First-principles data

Calculations on a single Zn adatom at a B step (with a triangular microfacet) of Cu(111) with r2SCAN+rVV10 yield a distance to the nearest Cu atom (at the step's foot) of 2.42 Å, a Bader charge (at the step's foot) of 0.19 e and a magnitude of its Hirshfeld spin moment (at the step's foot) of 0.00 μB.